Simulation summary

We ran rev-vdW-DF2 on the reaction B2* → 2 B* on Al-terminated γ-TiAl(110) (remark: the saddle has no imaginary mode on a rigid slab; the barrier may be too low, as DFT didn't follow the whole path) and found that its TS bond distance of the cleaving B–B bond is 3.53 Å, its net Bader charge of the adsorbate at the transition state is -3.90 e and its change in forward activation energy on including zero-point energy is -0.04 eV.